At the r²SCAN+rVV10 level, CdTl2SiTe4 [I-42m, tetragonal] shows a Te 5s orbital occupancy per atom of 1.8, a centre of gravity of the occupied Te 5s states with respect to the top of the valence band of -10.74 eV, a Te 5p orbital occupancy per atom of 4.4 and a centre of gravity of the occupied Te 5p states with respect to the top of the valence band of -2.16 eV.
At the r2SCAN level, Rh2SrF11 [I4/mcm, tetragonal] shows a Rh–F nearest-neighbor distance of 1.83 angstrom and a Sr–F nearest-neighbor distance of 2.52 angstrom.
At the r2SCAN level, HfEuF7 [P2_1, monoclinic] shows a Hf–F nearest-neighbor distance of 2.00 angstrom and a Eu–F nearest-neighbor distance of 2.22 angstrom.
According to r²SCAN+U, CuMn2P3O12 [P-1, triclinic] has a theoretical electronic band gap of 1.0 eV.
At the HSE06 level, InAuTe2 [Pbcn, orthorhombic] shows a theoretical electronic band gap of 1.7 eV.
At the r²SCAN+rVV10 level, RbSb2Se4 [P-1, triclinic] shows a centre of gravity of the occupied Se 4p states with respect to the top of the valence band of -2.49 eV.
At the r2SCAN level, SnAg2AsS4 [P1, triclinic] shows an avg. Bader vol. (Ag) of 19.3 Å^3, an avg. Bader vol. (Sn) of 19.9 Å^3, an avg. Bader vol. (As) of 17.7 Å^3 and an avg. Bader vol. (S) of 23.3 Å^3.
At the r2SCAN level, Li5SbS3I2 [Pnnm, orthorhombic] shows a hole effective mass along the a axis of 0.82 m₀ and a c-axis hole effective mass of 37 m₀.